crystal	symmetry	case	functional	remark	result
trigonal Sn<sub>2</sub>AuPd	P-3m1	[0001] axis strained uniaxially by +2%	CHGNet 0.3.0 (machine-learned potential)	-	volume 22.1 Å³ per atom
orthorhombic FeLiNO<sub>4</sub>	Pnma	-	MACE-MPA-0 (machine-learned potential)	not the ground state	lowest optical phonon at the zone centre (negative if imaginary) 89.60 cm⁻¹